Simulation summary

crystal & case & functional & largest ∠Cl–Nb–O [degrees] \\
\hline
gaseous NbCl4(OiPr) & name: tetrachloro(isopropoxo)niobium & ωB97X-D3(BJ) & 171 \\